Within HISS, a nearest-neighbor C_O–H_i pair in ordered Hf0.5Zr0.5O2 in #7 (O site, 1 Hf + 2 Zr neighbours at a mean 2.11 Å, net moment 0 μB at charge +3 and 1 μB at charge +2, metastable form at charge +2) (remark: it has rearranged away from the named sites; one charge is never the lowest (negative U); the host also self-traps holes; such values missed their lab check) is found to have a PL FWHM (0 K, hole capture, initial charge +2) of 0.56 eV.